Calculated properties

When a nearest-neighbor Ti_Zr–O_i pair in monoclinic O2Zr (#14) (charge -1, spin 1/2, about C1 symmetry, nucleus: Ti with 7 O at 1.84 to 2.61 Å, part of the defect, 3.64 Å from the atom with the most spin) is calculated with DFT-HSE06 (remark: this charge is never the stable one), the site spin magnetisation (Voronoi-cell integration) is -0.001 electrons and the d-projected spin magnetization within the atom's PAW sphere is -0.001 electrons.

When a nearest-neighbor Ca_Y–Zr_Y pair in cubic O3Y2 (charge -1, spin 1/2, on the Y site with 6 O at a mean 2.28 Å and the Y site with 6 O at a mean 2.28 Å, about C1 symmetry, nucleus: Y with 6 O at 2.24 to 2.39 Å, 3.8 Å from the atom with the most spin) is calculated with r2SCAN on HSE06 geometries, the site spin magnetisation (Voronoi-cell integration) is 0.121 electrons.

When dissolved Pd in TiSi2 (Cmcm) (rich limits set by the pure elements or spontaneous vacancies, ignoring other compounds) is calculated with DFT-r2SCAN (remark: not checked against measurements), the equilibrium activation energy for diffusion by the interstitial mechanism, relative to its most stable site (Ti-rich limit) is 5.49 eV and the equilibrium activation energy for diffusion by the interstitial mechanism, relative to its most stable site (Si-rich limit) is 4.79 eV.

We ran PBEsol + non-self-consistent spin-orbit coupling on rescaled r2SCAN geometries on a free-standing (10-10) nanofilm (thickness 0.44 nm) of Pd-Al compound Pd2Al3 (#164) (conduction along [1-210] at 300 K, 4 layers of atoms, each face ending in aluminum) (remark: not checked against measurements; very sensitive to the Fermi level) and found that its ballistic Landauer conductance per unit width at μ − EF = -0.2 eV is 2.25 G₀/nm, its ballistic Landauer conductance per unit width at μ − EF = -0.1 eV is 1.32 G₀/nm, its ballistic Landauer conductance per unit width at μ − EF = +0.1 eV is 4.59 G₀/nm and its ballistic Landauer conductance per unit width at μ − EF = +0.2 eV is 4.69 G₀/nm.

We ran HSE06 ΔSCF on an O atom (bonded to 2 Si at 1.61 to 1.62 Å with an angle of 133°; 5.0 Å from the defect's centre; 1.9 Å into the amorphous SiO2 from the interface) at an O vacancy (charge 0; 3.1 Å into the amorphous SiO2 from the interface) in a stack of amorphous Al2O3 on an amorphous SiO2 substrate (remark: atoms' shifts narrowly missed their lab check; one small model of the interface; includes this model's interface dipole) and found that its core-level shift (CLS) of O 1s from its mean binding energy inside the pristine (defect-free) amorphous Al2O3 is 0.83 eV.

We ran DFT-r2SCAN on a B_Mg center in ordered Mg0.125Zn0.875Se (#216) (ordered phase of the alloy) and found that its boron Bader net charge at a total defect charge of +1 is 0.79 e.

We ran rev-vdW-DF2 on the band of the umbrella of CH3 bonded to three Ru (one mode per cell) at the reacting site after the step GaMe3 → GaMe2* + Me* on Ru(0001) (clean) (A_cell = 1.0 nm²) (remark: not checked against measurements; the product may have lower forms) and found that its infrared intensity per cell for polarization perpendicular to the surface is 11 km/mol.

We ran r2SCAN with HSE06 band edges on a B_i center in ordered Ga0.875Al0.125As (#216) (ordered phase of the alloy) (remark: a lower state may be missing) and found that its ZPL for capture of a valence-band hole (initial charge state -1) is 1.06 eV, its lattice relaxation energy for hole capture by the -1 charge state is 0.29 eV and its spectral width of the emission at T = 300 K (h⁺ capture, initial q = -1) is 0.30 eV.

We ran HSE06-D3(BJ)//r2SCAN+rVV10 on the etch step *AlF + HF(g) → *AlF-F + H (on 1 O), where F is shared with Al and Al (HF splitting its H-F bond) on fluorinated α-Al2O3(1-102) slab with a terminal F density of 8.2 nm⁻² and a bridging F density of 8.2 nm⁻² (at a site with one Al that starts bonded to O at 1.83, O at 1.85, O at 1.88, O at 1.94, O at 2.00 and F at 1.93 Å, 1.22 nm² cell) (remark: not checked against measurements; other bonds change too; the surface is metastable, as it has a lower form) and found that its product energy relative to the separated reactants is 0.60 eV.

We ran harmonic transition-state theory on optB88-vdW//rev-vdW-DF2 on the SiH2CH3–H bond-breaking step SiH3CH3* → SiH2CH3* + H* on Si-terminated CoSi2(111) with 0.7 iPr-dad nm⁻² preadsorbed (1.49 nm² cell, iPr-dad: 1,4-diisopropyl-1,4-diazabutadiene) (remark: the same calculation in rev-vdW-DF2 missed its lab check on clean surfaces' barriers; any barrier to entering the layer is left out; DFT didn't follow the whole path; an earlier saddle may be higher) and found that its log10(reaction probability per collision from the gas) at 300 °C, site blocking by the layer ignored is -1.5.

We ran DFT-r2SCAN on a B_Si center in hafnon (HfO4Si) (total magnetic moment 2 μB for q = +1 and 1 μB for q = 0) (remark: the same atoms are lower as another defect; one charge would lose its carrier to a band; such energies were too low in their lab check) and found that its vertical emission energy for radiative capture of an electron by the defect in charge state +1 is 5.33 eV and its E_opt (vertical), hole photoionization to the valence band from charge +1 is 0.67 eV.

We ran r2SCAN on r2SCAN+rVV10 geometries on 2H-WSe2 (P63/mmc) with Ru on 4.17% of the W sites (6.7×10²⁰ cm⁻³) (bulk layered crystal, periodic array of neutral dopants, at the undoped r2SCAN+rVV10 lattice, site symmetry mm2, no spin-orbit coupling) (remark: not checked against measurements; another form is close in energy, and other methods may prefer it) and found that its fourth-lowest split CBM level, shift on doping is 0.070 eV, its weight in the spectral function of the fourth-lowest split conduction-band-edge level is 12 %, its shift on doping of the fifth-lowest level into which the conduction band edge splits is 0.307 eV and its spectral weight of the fifth-lowest level into which the conduction band edge splits is 11 %.

We ran binary-encounter-Bethe (BEB) theory on Hartree-Fock orbitals with an ωB97M-V threshold on gaseous S(OH)(OtBu) (name: (tert-butoxo)(hydroxo)sulfur) (remark: not checked against measurements) and found that its total electron-impact ionization cross section Q_ion(70 eV) is 16.5 Å², its total electron-impact ionization cross section Q_ion(100 eV) is 16.3 Å², its total electron-impact ionization cross section Q_ion(200 eV) is 13.2 Å², its total electron-impact ionization cross section Q_ion(500 eV) is 7.89 Å² and its total electron-impact ionization cross section Q_ion(1000 eV) is 4.81 Å².

We ran LDA + Landauer transport on Ni at the Σ5 CSL twist boundary on the (001) plane of fcc Rh (replacing Rh, 1.38 solute atoms per nm²) (remark: the same calculation in r2SCAN missed its lab check on pure metals' clean boundaries; what a magnetic solute adds depends strongly on the functional; the functionals differ on the solute's moment; may not be converged; its magnetic state is unsure) and found that its specific resistance of the spin-up channel is 0.875 fΩ m² and its spin-resolved specific resistance (spin down) is 0.875 fΩ m².

We ran LAK on r2SCAN geometries on an In atom (neighbours O at 2.10, 2.17, 2.21, 2.30 and 2.57 Å; nearest metal Zn at 3.05 Å; 1.95 Å from the defect) with the most spin in its sphere at an O vacancy holding one H (charge 0; as H on metal; the missing O was bonded to 2 In and 1 Zn; nearest metals In at 2.0 Å, In at 2.0 Å, Zn at 2.2 Å, Ga at 2.9 Å and Ga at 3.0 Å) in a-InGaZnO4 (remark: a learned potential made the glass; it may ionize in a larger cell; this form is never the stable one in HSE06) and found that its spin-up minus spin-down s-electron count in the atomic PAW sphere is 0.087 electrons, its l = 1 projected spin population in the atom's PAW augmentation sphere is 0.061 electrons and its d spin density integrated over the atom's PAW sphere is 0.009 electrons.

We ran DFT-r2SCAN on Cu_Si at the Si core of the Lomer edge dislocation in CSi (#216) (Burgers vector 1/2⟨110⟩, line along ⟨110⟩, glide plane (001), core structure: 5/7 ring, one defect per 12.3 Å of line) (remark: the crystal between the cell's cores is strongly sheared) and found that its nearest-neighbour distance of Cu in the bulk, charge state 0 is 2.00 angstrom, its Lowdin charge of Cu, bulk defect in charge state 0 is 1.11 e, its m_Hirshfeld(Cu) in the bulk, q = 0 is 0.74 Bohr magnetons and its bulk defect relaxation volume (q = 0) is 3.1 Å³.

When an O atom (bonded to 3 In; 3.99 Å from the defect) at an O vacancy (charge +2; the missing O was bonded to 3 In and 1 Ga; nearest metals In at 2.2 Å, Ga at 2.2 Å, In at 2.3 Å, In at 2.5 Å and In at 3.3 Å) in amorphous indium gallium oxide with an atomic In:Ga ratio of 3:1 is calculated with LAK on r2SCAN geometries (remark: such values missed their lab check; a learned potential made the glass; the structure isn't a minimum in HSE06), the ¹⁷O C_Q is 4.57 MHz.

When the band of the torsion of OH bonded to Mo (the lower in wavenumber of 2 such; one mode per cell) at the reacting site after the step O-MoCl3(OH)* + H2O → O-MoCl2(OH)2* + HCl (earlier: MoCl5 binds at O-H and loses Cl as HCl, then H2O replaces the grafted group's Cl with OH, releasing HCl) on α-cristobalite SiO2(101) with 4.9 single silanols per nm² (1.6 nm² cell) is calculated with r2SCAN+rVV10 (remark: such values missed their lab check in r2SCAN+rVV10; the product may have lower forms), the wave number (harmonic) is 495 cm^-1 and the harmonic frequency with H replaced by D is 377 cm^-1.

When Cd on Ga's site in Ga3AlP4 (P-43m) (an ordered alloy) is calculated with DFT-r2SCAN, the nearest-neighbor Cd-P distance (charge state 0) is 2.49 angstrom, the Cd dopant offset from the lattice site at q = 0 is 0.03 angstrom, the nearest-neighbor Cd-P distance (charge state -1) is 2.51 angstrom and the Cd dopant offset from the lattice site at q = -1 is 0.00 angstrom.

When a nearest-neighbor B_Si–V_Si pair in zinc-blende Si0.5Ge0.5 (alloy with ordered site occupancy, spin-only moment 1 μ_B at charge state 0, 2 μ_B at charge state -1) is calculated with HISS + one-dimensional multiphonon theory with HSE06 coupling (remark: the spin is unsure; from an extrapolated curve; other routes probably dominate; such values missed their lab check badly, and real capture can be far faster), the hole capture cross-section σp at 300 K via direct multiphonon emission, defect charge q = -1 before capture is 2e-18 cm².

We ran HSE06-D3(BJ)//r2SCAN+rVV10 on the reaction AsH3(g) → AsH2* + H* (dissociative adsorption; AsH2 goes to the Al atom and H to the N atom) at two top atoms that face each other across a trough (bare Al and bare N) on bare AlN (10-10) surface (lateral cell size 1.23 nm²) (remark: not checked against measurements) and found that its reactant Ead (negative for exothermic adsorption) is -1.15 eV and its reaction energy ΔE (separated reactants → product) is -2.18 eV.

We ran DFT-r2SCAN on the (010) surface of hafnium oxide (HfO2) (#29) (polar orthorhombic structure, axes b < c < a, 20.1 Å slab, relaxed in the 1×1 cell, cut between atomic planes 0.71 Å apart, with O outermost on both sides) (remark: on a k-mesh that may miss the band edges) and found that its calculated slab band gap including surface states is 4.33 eV.

We ran ωB97M-V//r2SCAN+rVV10 on the reaction O-GaCl2* + H2O → O-GaCl(OH)* + HCl (co-reactant's ligand exchange; following O-H* + GaCl3 → O-GaCl2* + HCl; the grafted Ga is bonded to one O and one OH of the surface) on hydroxylated (0001) surface of wurtzite-type ZnO, bearing 5.6 bridging OH groups per square nanometre (lateral cell area of 1.08 nm²) (remark: r2SCAN+rVV10 missed its lab check on barriers; the barrier may be largely the molecule's release from another site; the path ends above the lowest product, and the step's own rise may be far lower; the polar slab has an unscreened field; the products lie above the transition state; the reference surface relaxed to a lower form; the saddle covers only part of the step) and found that its ΔE‡_overall, largest rise from any state to a subsequent one, desorption step included is 3.09 eV.

When an O atom (of a hydroxyl; neighbours Ga at 1.95 Å (which has 3 O), Zn at 2.05 Å (4 O); H at 0.970 Å; 0.97 Å from the defect) at interstitial H (charge -1; as a hydroxyl; nearest metals Ga at 2.5 Å, Zn at 2.6 Å, Zn at 2.7 Å, Ga at 2.7 Å and Ga at 3.6 Å) in amorphous gallium zinc oxide with an atomic Ga:Zn ratio of 1:1 is calculated with HSE06 ΔSCF on r2SCAN geometries (remark: a learned potential made the glass; metals trap two of the electrons; includes a lasting rearrangement of the glass; without the cell's charged background, about 0.2 eV higher per unit of positive charge), the O 1s core-level binding energy shift relative to the O average in the defect-free film is 1.47 eV.